Calculated properties

| Crystal | System | Functional | Remark | Bond length Cl-Si [Å] | Height above the adsorbate-free surface's top heavy atom [Å] |
|---|---|---|---|---|---|
| adsorbate-free Ir (111) facet | Cl atom (in ClSi; bonded to Si) of reacted SiH3Cl (split into ClSi (on Ir) and 3 × H (on Ir)), adsorbed at a surface density of 0.98 × 10¹⁴ per cm² | r2SCAN+rVV10 | other products may be lower | 2.02 | 3.8 |